We ran r2SCANh on K7BaPdTa7O24 (R3m, no. 160) and found that its formation enthalpy is -2.8 eV per atom.
When K4PtSn9 (I4mm, no. 107) is calculated with r2SCAN+rVV10, the formation enthalpy is -0.3 eV per atom.